C4H15B11Br6Ge in P-1, no. 2 by rVV10 → E_form -0.34 eV/atom
MoReSe4 in Cmmm, no. 65 by DFT (LDA) (remark: doubtful: it includes the strain energy of another functional's geometry) → E_form -0.02 eV/atom
HgCd3S2Se2 in R3m, no. 160 by DFT-HSE06 → calculated smallest valence-to-conduction band gap at the same k-point 1.137 eV
Cu2Mo in I4/mmm, no. 139 by DFT-r2SCAN → lattice parameter along the a axis 2.618 Å, c 11.25 Å, mass per unit volume 9.606 g/cm3, avg. NN distance r_NN 2.547 Å
K3Na2AuO2Te in P-4m2, +1% biaxial strain in the (001) plane by DFT-r2SCAN → CBM effective mass 1.02 mₑ
Sc3TaCo4 in P4/mmm, -1% biaxial strain in the (001) plane by MACE-MPA-0 (machine-learned potential) → elastic strain energy 2.472 meV atom⁻¹, average in-plane normal stress (+ tensile, − compressive) -2.627 GPa
WCrPb2O6 in Fm-3m, no. 225, -0.8% uniaxial strain along [110] by CHGNet 0.3.0 (machine-learned potential) → average volume per atom 13.0 Å^3/atom
CuAu-ordered copper indium sulfide in P-4m2, no. 115, -1.6% biaxial strain in the (001) plane by DFT-PBEsol → strong optical absorption onset E_onset at 10 μm⁻¹ 1.640 eV, reflectance at 589 nm 27.96 %, real refractive index (589 nm) 2.956, Im(ñ) at 589 nm 0.874, real refractive index (193 nm) 1.804, Im(ñ) at 193 nm 1.888 [experimental value: unstrained CuInS2 (chalcopyrite, I-42d): refractive index = 2.6]